Calculated properties

Compound & Symmetry & Case & Method & Remark & Result & expt. \\
\hline
tetragonal RbMgH$_{2}$F & P4/mmm, no. 123 & +2.25% uniaxial strain along [110] & SOGGA11 & - & V/N 17 Å^3/atom & - \\
cubic CaCd$_{3}$O$_{4}$ & Pm$\bar{3}$m, no. 221 & - & DFT-r2SCAN & without LO-TO splitting & top zone-centre optical mode 402 cm⁻¹ & - \\
tetragonal ZrTi$_{5}$N$_{6}$ & P4/mmm, no. 123 & - & DFT-r2SCAN & - & V/N 10 Å^3/atom & - \\
orthorhombic HfTi$_{2}$V$_{6}$Mn$_{3}$ & Immm, no. 71 & -2.4% biaxial strain in the (001) plane & DFT-PBEsol & - & calculated band gap 0.0 eV & - \\
LaAlF6 & Fm-3m & - & DFT-PBEsol & - & calculated band gap 6.8 eV & - \\
tetragonal Y$_{2}$ZnIn & P4/mmm, no. 123 & -2.4% uniaxial strain along [001] & DFT-r2SCAN & - & mean ε$_{trans}$ 0.851 % & - \\
orthorhombic NbIr & Cmmm, no. 65 & - & DFT-PBEsol & - & formation energy per atom -0.5 eV per atom & - \\
rhombohedral Sn$_{2}$Si$_{3}$Ge$_{5}$ & R3m, no. 160 & - & DFT-r2SCAN & - & lowest optical-branch frequency at the BZ center (negative for an imaginary mode) 40.16 cm⁻¹ & - \\
In4AlSb3P2 & Cm & - & DFT-PBEsol & - & modulus of rigidity (Hill average) 25.96 GPa; VRH-averaged elastic modulus E 66.84 GPa; ω$_{max}$(Γ) of the simulation cell 403.4 cm⁻¹; enthalpy of mixing ΔH$_{mix}$ from the Imm2 end members In$_{4}$AlSb$_{5}$ and In$_{4}$AlP$_{5}$ 32.23 meV atom⁻¹; isotropic Poisson ratio (VRH) 0.288; Vickers hardness (empirical model) 3.919 GPa & - \\
Zr3VC2N2 & R-3m & - & DFT-PBEsol & not the ground state; doubtful; without LO-TO splitting & top zone-centre optical mode 670 cm⁻¹ & - \\
orthorhombic IrRu & Pmmn, no. 59 & - & DFT-r2SCAN & - & electronic density of states near the Fermi level (within about 0.2 eV) 0.869 states/eV per atom; direction-averaged Drude plasma frequency 9.600 eV; ρ$_{0λ}$ averaged over transport directions 4.217 10⁻¹⁶ Ω m² & - \\
Hf3N4 & R-3m & - & DFT-r2SCAN & - & ρ$_{calc}$ 11.70 g/cm3; avg. NN distance r$_{NN}$ 2.129 Å; a 3.395 Å; average distance from the Hf site to its first coordination shell 2.162 Å & Hf3N4 (cubic (c-Hf3N4), I-43d): density 13.06 g/cm³ \\